First-principles data

Calculations on Ca2V(PO4)(P2O7) (space group P21/c) with r²SCAN+U yield a calculated VBM–CBM gap of 1.79 eV.
With DFT-r2SCAN, we obtain for MgMn2Se3 (space group Immm) an average Bader volume per Mg atom of 6.1 Å³, an average Bader volume per Mn atom of 12.4 Å³ and an average Bader volume per Se atom of 30.0 Å³.
With DFT-r2SCAN, we obtain for ScZrP (space group Pnma) a C11 of 190 GPa, a C12 of 91.5 GPa, a C13 of 59.3 GPa, a C22 of 187 GPa, a C23 of 106 GPa and a C33 of 211 GPa.
Calculations on CaMnNiP2 (space group I-4m2) with DFT-r2SCAN yield a lightness in the CIE L*a*b* color space of 70, a color coordinate a* of 0.00, a b* of 1 and a chroma C* of 1.
With DFT-r2SCAN, we obtain for scandium hydroxide (space group R-3) a valence-band hole effective mass within the ab plane of 6.1 m0 and a hole effective mass along the c axis of 9.1 m0.
Calculations on K3Mg2SbO6 (space group C2/m) with DFT-HSE06 yield a calculated smallest direct gap of 5.22 eV, a calculated band gap in the presence of spin-orbit coupling of 5.02 eV and a calculated E_g^dir (with SOC) of 5.21 eV.
Calculations on Mg3FeO4 (space group Fmmm) with r²SCAN+U yield a volume per atom of 9.6 Å³/atom.
Calculations on Ca2GaSn4 (space group I4/mmm) with DFT-r2SCAN yield a volume per atom of 27.6 Å³/atom.